Calculated properties

We ran r2SCAN+D4 on Mg₂Cd₃S₃Te₂ (R3m) and found that its hole eff. mass (directional harmonic avg.) is 0.366 m_e.
When CsAg₃Se₂ (P-3m1) is calculated with LDA (VWN), the hole eff. mass (directional harmonic avg.) is 0.555 m_e.
When Ca₄AsTe₂Cl (I4/mmm) is calculated with r2SCAN, the hole eff. mass (directional harmonic avg.) is 0.743 m_e.
When TaAsO5 (P4/n) is calculated with r2SCAN (remark: doubtful: two programs disagree under PBEsol), the hole eff. mass (directional harmonic avg.) is 2.918 m_e.